DFT results

colquiriite-type FeCaLiF6 / r2SCAN (remark: the magnetic order is undecided) / largest atomic moment 4.04 μB / magnetisation 0.00 T / lead of parallel spins over the best other order 0.0 meV per magnetic atom
Be2PI (space group Pmmn) / r²SCAN+rVV10 / formation energy -0.39 eV per atom
SbSeI (space group C2/m) / r²SCAN+rVV10 / magnetic moment 0.00 μB per atom
WLaN3 (space group C2/c) / r2SCAN / formation energy -1.19 eV per atom
Ta2Sr4O9 (space group P-3m1) / HSE06 / theoretical band gap 5.01 eV; vs observed: Ta2Sr4O9 (cubic): band gap 4.81 eV (powder)
Sn2La4BrCl3 (space group P3m1) / HSE06 with spin-orbit coupling / band gap with spin-orbit coupling in HSE06 0.36 eV / spin splitting at the valence edge in HSE06 0.000 meV / Rashba coefficient of the valence edge in HSE06 0.00 eV Å / spin splitting at the conduction edge in HSE06 0.000 meV / Rashba coefficient of the conduction edge in HSE06 0.07 eV Å / share of the conduction edge's spins on one axis in HSE06 98 %
cubic ZrCaF6 / PBE / formation energy -3.85 eV per atom
orthorhombic PdSe2 (space group Pbca) / r²SCAN+rVV10 / density 6.69 g/cm³ / energy above competing phases 9 meV/atom / cohesive energy 3.60 eV/atom / states at Fermi level 0.04 per eV per atom; vs observed: density 6.77 g/cm³ (distorted pyrite-type orthorhombic)